pre-reactive complex for gas-phase ligand exchange between HfCl$_{4}$ and In(CH$_{3}$)$_{3}$ to form Hf(CH$_{3}$)Cl$_{3}$ and In(CH$_{3}$)$_{2}$Cl, 2S+1 = 1; ωB97X-D3(BJ); length of the Hf–Cl bond that is cleaved in the reaction: 2.51 angstrom; MBO(Hf–Cl) for the bond broken during the reaction: 0.68; length of the In–C bond that is cleaved in the reaction: 2.21 angstrom; MBO(In–C) for the bond broken during the reaction: 0.77; d(Hf–C) for the bond formed by the reaction: 2.69 angstrom; Hf–C Mayer BO (bond made in the reaction): 0.33
reactant adduct in the vapor-phase protolysis step HfCl$_{2}$F$_{2}$ + HF → HfClF$_{3}$ + HCl, 2S+1 = 1; ωB97X-D3(BJ); length of the Hf–Cl bond that is cleaved in the reaction: 2.39 angstrom; MBO(Hf–Cl) for the bond broken during the reaction: 0.93; length of the H–F bond that is cleaved in the reaction: 0.95 angstrom; MBO(H–F) for the bond broken during the reaction: 0.89; d(Hf–F) for the bond formed by the reaction: 2.44 angstrom; Hf–F Mayer BO (bond made in the reaction): 0.21
intermediate in the gas-phase ligand-exchange reaction HfH$_{2}$Cl$_{2}$ + AlH$_{3}$ → HfH$_{3}$Cl + AlH$_{2}$Cl, spin singlet, original and newly formed bonds coexisting; ωB97X-D3(BJ); length of the Hf–Cl bond that is cleaved in the reaction: 2.47 angstrom; MBO(Hf–Cl) for the bond broken during the reaction: 0.68; length of the Al–H bond that is cleaved in the reaction: 1.66 angstrom; MBO(Al–H) for the bond broken during the reaction: 0.56; d(Hf–H) for the bond formed by the reaction: 2.06 angstrom; Hf–H Mayer BO (bond made in the reaction): 0.36